Relaxed structures from a DFT study of Ga on Ge's site next to Ga on Ge's site in GeO2 (P42/mnm)

They can include metastable forms, forms that only their symmetry keeps from distorting, and reference structures, such as a clean host or a free molecule. Many lattices were held, and may come from another functional. Learned potentials proposed many of the starting structures, and made any amorphous part.

A supercell with the defect (2 Ga, 46 Ge and 96 O atoms, net moment 2 μB), relaxed in HSE06:
144
Lattice="0 8.8233 8.6103 8.8233 0 -8.6103 0 8.8233 -8.6103" pbc="T T T"
O 7.492 7.472 -14.356
Ge 8.758 8.888 -14.273
Ge 6.623 6.609 -12.912
O 5.274 7.967 -12.915
O 7.944 9.703 -12.861
O 7.472 7.467 -11.476
Ge 4.421 8.826 -11.479
O 5.756 10.184 -11.47
O 7.463 11.89 -11.47
Ge 8.821 13.225 -11.479
O 5.276 7.969 -10.052
O 3.568 9.692 -10.056
O 7.955 14.079 -10.056
O 7.97 5.26 -10.043
Ge 6.622 6.613 -10.044
O 7.967 9.68 -10.037
Ge 6.611 11.036 -10.036
O 5.259 12.387 -10.048
O 3.051 7.499 -8.674
Ga 8.682 0.141 -8.603
O 7.485 3.04 -8.613
Ge 4.455 4.368 -8.597
Ge 8.821 4.403 -8.609
O 5.776 5.748 -8.614
O 7.471 7.469 -8.608
Ge 4.398 8.812 -8.618
Ge 8.82 8.826 -8.61
O 1.38 10.168 -8.611
O 5.758 10.176 -8.609
O 7.47 11.889 -8.609
O 7.479 16.267 -8.611
Ge 6.614 2.21 -7.155
O 5.299 3.525 -7.164
O 3.627 5.197 -7.182
O 7.971 5.261 -7.175
Ga 2.293 6.53 -7.172
Ge 6.614 6.614 -7.176
O 5.255 7.955 -7.18
O 3.553 9.67 -7.177
O 7.968 9.678 -7.184
Ge 2.214 11.029 -7.182
Ge 6.612 11.035 -7.178
O 5.259 12.388 -7.175
O 7.977 14.094 -7.177
Ge 6.617 15.432 -7.183
O 7.923 0.9 -7.073
O 0.839 7.984 -7.106
O 5.753 10.178 -5.752
O 7.468 11.894 -5.752
O 5.743 1.363 -5.712
O 3.068 3.048 -5.734
O 7.46 3.08 -5.712
Ge 4.423 4.401 -5.731
Ge 8.821 4.409 -5.737
O 1.33 5.753 -5.692
O 5.776 5.755 -5.734
O 3.071 7.494 -5.692
O 7.473 7.47 -5.745
Ge 4.399 8.806 -5.736
O 1.352 10.154 -5.745
O 3.053 11.88 -5.742
Ge 4.402 13.245 -5.747
O 5.767 14.593 -5.742
O 7.949 9.698 -4.357
Ge 6.597 2.226 -4.288
O 5.261 3.562 -4.29
O 3.56 5.263 -4.303
O 7.981 5.274 -4.298
Ge 2.196 6.628 -4.313
Ge 6.623 6.615 -4.306
O 0.831 7.993 -4.284
O 5.29 7.978 -4.296
O 3.563 9.687 -4.3
Ge 2.215 11.023 -4.302
Ge 6.599 11.048 -4.326
O 0.857 12.373 -4.304
O 5.259 12.387 -4.322
O 3.555 14.091 -4.305
O 7.959 14.083 -4.3
O 3.05 3.055 -2.869
Ge 0 4.411 -2.871
Ge 4.401 4.423 -2.868
O 1.348 5.767 -2.865
O 5.768 5.773 -2.869
O 3.056 7.475 -2.865
O 7.502 7.47 -2.859
Ge 4.412 8.823 -2.871
Ge 8.76 8.886 -2.943
O 1.357 10.175 -2.865
O 5.745 10.191 -2.891
O 3.066 11.884 -2.87
O 7.455 11.901 -2.891
Ge 4.425 13.221 -2.884
O 1.359 14.587 -2.868
O 5.762 14.58 -2.87
O 3.059 16.288 -2.868
Ge 0.002 8.822 -2.842
O 7.935 9.712 -1.532
Ge 6.612 11.034 -1.455
O 0.871 16.775 -1.497
Ge 2.213 2.21 -1.427
O 0.853 3.549 -1.436
O 3.554 5.269 -1.435
Ge 2.206 6.617 -1.435
Ge 6.613 6.61 -1.427
O 0.854 7.969 -1.423
O 5.274 7.971 -1.436
O 3.563 9.676 -1.433
Ge 2.21 11.025 -1.433
O 0.855 12.37 -1.441
O 5.279 12.367 -1.44
O 3.596 14.05 -1.432
Ge 2.299 15.348 -1.431
O 1.324 14.596 -0.064
O 3.066 3.073 0.001
Ge 4.41 4.413 -0.001
O 1.353 5.759 0.001
O 5.751 5.757 0.001
O 3.065 7.47 0.001
Ge 4.42 8.825 0.001
O 1.354 10.175 0.002
O 5.784 10.161 -0.003
O 3.075 11.87 -0.003
Ge 0.011 13.249 -0.008
O 0.853 3.549 1.439
O 3.553 5.27 1.436
Ge 2.206 6.617 1.432
O 0.856 7.967 1.426
O 5.274 7.97 1.439
O 3.562 9.676 1.436
Ge 2.209 11.032 1.435
O 0.868 12.392 1.43
Ge 0.002 8.821 2.843
O 1.349 5.766 2.871
O 3.057 7.474 2.871
Ge 4.414 8.826 2.873
O 1.353 10.173 2.865
Ge 0.017 13.248 2.875
Ge 2.197 6.626 4.303
O 0.84 7.984 4.292
O 3.55 9.665 4.312
Ge 2.208 11.023 4.305
O 0.845 12.356 4.315
O 1.353 10.144 5.751
